DFT results

formula  space group  case  theory  remark  result
NbN  #187  Ga_Nb, rich limits set by the pure elements or spontaneous vacancies, ignoring other compounds  PBEsol on r2SCAN geometries  not checked against measurements  solution energy (Nb-rich, Ga from bulk Ga) 4.01 eV; solution energy (N-rich, Ga from bulk Ga) 1.35 eV
cubic SrTiO3 (Pm-3m) with Ta on 12.5% of the Ti sites (2.1×10²¹ cm⁻³)  -  periodic array of neutral dopants, at the undoped r2SCAN lattice, no spin-orbit coupling  TASK on r2SCAN geometries  not checked against measurements; forms that distort the whole host were lower  number of free electrons per dopant 1
HfZrO₄  #7  C_O, on the O site with 2 Hf + 2 Zr neighbours at a mean 2.19 Å, net spin 0 μB at charge +2 and 1 μB at charge +1, in a metastable form at charge +1  HSE  it has rearranged away from the named sites; one charge is never the lowest (negative U); the host also self-traps holes; such values missed their lab check  emission width at 0 K (hole capture at charge +1) 0.49 eV
interstitial O near the a-ZrO₂/a-Al₂O₃ interface  -  2.7 Å into the amorphous ZrO2 from interface 1, bonded to 1 Al + 1 O at charge +2, bonded to 3 Al at charge -2, Fermi level at the VBM of amorphous ZrO2, against O2 molecules  r²SCAN  one site in one model; includes a wider rearrangement of the stack; not converged with the cell's size; its depth differs with its charge; not checked against measurements  formation energy (charge -1) 2.08 eV; formation energy (charge -2) 2.81 eV